Computed values

## monoclinic ordered GeS0.5Se1.5 (C2), +0.8% strain applied along the [001] axis
r²SCAN results
volume: 27.4 Å³/atom

## rhombohedral Cu3Rh (R-3m), constrained to the NiCu3 lattice
r²SCAN results
density of states within about 0.2 eV of the Fermi level: 0.608 states/eV per atom
mean Fermi velocity: 4.679 10⁵ m/s

## cubic CeOS (F-43m)
PBEsol results
remark: without LO-TO splitting
top optical phonon: 325 cm-1

## orthorhombic FePd2Pt (Pmmm)
AM05 results
remark: doubtful: it includes the strain energy of another functional's geometry
energy of formation: -0.06 eV/atom

## tetragonal Mg2N2Sr (P4mm), -1% strain applied along the [100] axis
PBEsol results
remark: without LO-TO splitting
top optical phonon: 631 cm-1

## Mn3Fe3Cd2 (P-6m2)
PET-OMat-S (machine-learned potential) results
remark: without LO-TO splitting
top optical phonon: 237 cm-1

## tetragonal BaFe2PSb (I4mm)
MACE-MPA-0 (machine-learned potential) results
lowest optical phonon at the zone centre (negative if imaginary): 98.56 cm⁻¹

## tetragonal AlRu2Ti (P4/mmm), +2% strain applied along the [001] axis
SevenNet-0 (machine-learned potential) results
volume: 14.2 Å³/atom

## monoclinic ordered Sn0.25Ge0.25Si0.5O2 (Pm), under biaxial strain of -1.5% in the (001) plane
PBEsol results
longest distance from Si to its first shell of neighbours: 1.835 Å
strain normal to the (001) plane: 1.604 %

## rhombohedral ordered CuTa0.5Nb0.5O3 (R3)
LDA results
computed smallest direct gap: 0.563 eV

## rhombohedral AlGaO3 (R32), constrained to the InAlO3 lattice
r²SCAN results
shear modulus (Hill average): 63.76 GPa
Young's modulus (Hill average): 162.5 GPa
elastic constant C11: 236.3 GPa
elastic constant C12: 100.5 GPa
elastic constant C13: 29.88 GPa

## hexagonal Fe6Si6Ti (P6/mmm)
PET-OMat-S (machine-learned potential) results
energy of formation: -0.46 eV/atom